Simulation summary

When a single Ru adatom on a pseudomorphic Ag monolayer on Ru(0001) is calculated with r2SCAN+rVV10 (remark: this method missed its lab check on metal adatoms; the added element's arrangement is assumed), the ΔE_ads from the free atom (negative = exothermic) is -2.762 eV.
We ran binary-encounter-Bethe (BEB) theory on Hartree-Fock orbitals with an ωB97M-V threshold on gaseous SnOBr2 (name: dibromooxotin) (remark: not checked against measurements) and found that its peak electron-impact total ionization cross section (TICS) is 12.1 Å² and its energy of the electron-impact ionisation cross-section maximum is 68 eV.
We ran r2SCAN with semicore states on an O atom (bonded to 2 In and 2 Zn at 1.98 to 2.63 Å) in amorphous multicomponent oxide with In, Ga and Zn cations in a mole ratio of 2:1:2 (defect-free, melt-quenched sample 2) (remark: such values missed their lab check; a learned potential made the glass) and found that its C_Q (e²qQ/h) of ¹⁷O is 3.37 MHz.
When the gas-phase reaction MgCp(OMe) → MgCp + OMe is calculated with ωB97M-V//PBE0-D3(BJ) (remark: not checked against measurements), the bond dissociation energy at 298 K (as an enthalpy) is 395.6 kJ/mol, the ΔG_rxn at 298 K and 1 bar is 351 kJ/mol, the ΔG_rxn at 500 K and 1 bar is 317 kJ/mol and the ΔG_rxn at 700 K and 1 bar is 283 kJ/mol.
We ran PBE0-D3(BJ)//ωB97X-D3(BJ) on GaCl₃(CO)(g) dissociating to GaCl₃(g) and CO(g) (remark: not checked against measurements) and found that its dissociation energy at 0 K is 0.34 eV.
When the bound vacancy–hydrogen pair in Co (P6₃/mmc, #194) (FM) is calculated with r2SCAN on rescaled RPBE geometries (remark: not checked against measurements; this functional tends to overestimate metals' moments), the base-10 logarithm of the number of vacancies per host atom needed to bind half of the hydrogen atoms at 100 °C is -3.9, the base-10 logarithm of the number of vacancies per host atom needed to bind half of the hydrogen atoms at 400 °C is -2.6 and the base-10 logarithm of the number of vacancies per host atom needed to bind half of the hydrogen atoms at 800 °C is -2.0.
We ran r2SCAN ΔSCF on an In atom (with a share of the trapped electrons; neighbours O at 2.11, 2.21, 2.30 and 2.38 Å; nearest metal Zn at 2.86 Å; 1.42 Å from the defect) at an O vacancy holding one H (charge -1; as H on metal; the missing O was bonded to 1 In and 3 Zn; nearest metals In at 1.4 Å, Zn at 1.8 Å, Zn at 2.1 Å, Zn at 2.7 Å and Zn at 3.3 Å) in amorphous In-Zn oxide (In:Zn = 1:3) (remark: not checked against measurements; a learned potential made the glass; it may ionize in a larger cell; metals trap two of the electrons, and in HSE06 such forms are almost never as stable as charge +1; without the cell's charged background, about 0.2 eV higher per unit of positive charge) and found that its XPS chemical shift ΔEb of the In 3d level relative to its mean in the defect-free film is -0.54 eV.
When a Me-amd adlayer on Ni(111) (0.85 nm² cell, Me-amd: N,N'-dimethylacetamidinate) is calculated with RPBE//rev-vdW-DF2 (remark: not checked against measurements; at best metastable in rev-vdW-DF2; a forced packing, past saturation), the mean formation energy per adsorbate at 4.7 per nm², referenced to CH₄(g), NH₃(g) and H₂(g) is 7.67 eV.